First-principles data

At the r2SCAN+rVV10 level, Mg2AsI (R-3m) shows an enthalpy of formation of -0.93 eV atom⁻¹.

At the PBEsol, from the optical spectrum level, cubic Rh2LuLi (Fm-3m, no. 225) (wavelength: 633, thickness: 10) shows a conduction-electron plasma energy of 4.40 eV.

At the HSE level, tetrarooseveltite (bismuth arsenate) shows a theoretical band gap of 4.42 eV.

At the GGA-PBEsol level, monoclinic Sr2CO6Se (P21/m, no. 11) shows a density of 4.28 g/cm^3.